Simulation summary

PtSnS2Se2 (P2/m) / r2SCAN+D3(BJ) / cell length a: 5.752 Å / lattice parameter b: 3.699 Å / lattice parameter c: 6.362 Å / ρ: 6.575 g cm⁻³ / mean nearest-neighbor separation: 2.468 Å / mean separation ⟨d⟩ between selenium and its 3 closest neighbors: 2.563 Å